DFT results

1. TaSbSe5 (I4mm): MACE-MPA-0 (machine-learned potential) volume per atom 47.3 A^3/atom
2. RuVO4 (Cmmm, orthorhombic): SevenNet-0 (machine-learned potential) (remark: doubtful: it relaxed to a cell whose proportions differ from the given one's by over 8%) G_VRH 66.58 GPa, aggregate Young's modulus Y (VRH) 182.1 GPa, ν_H 0.367, aggregate compressional wave velocity V_P 7.490 km/s, transverse wave speed c_T in a polycrystalline solid 3.432 km/s, θ_D from elastic constants 524.6 K